DFT results

We ran HSE06 on a pair made of an aluminum dopant on a silicon site and a boron dopant on a carbon site in β-SiC (3C polytype, charge -1, spin 1/2, about C3v symmetry, nucleus: C with 4 Si at 1.88 to 1.89 Å, 6.31 Å from the atom with the most spin, mean of 3 alike) and found that its ¹³C hyperfine tensor eigenvalue with the smallest absolute value is 2.04 MHz, its intermediate-magnitude principal value of the ¹³C hyperfine tensor is 2.09 MHz, its principal ¹³C hyperfine coupling constant of largest magnitude is 4.61 MHz and its core-polarization correction to the ¹³C Fermi-contact hyperfine coupling is -0.84 MHz.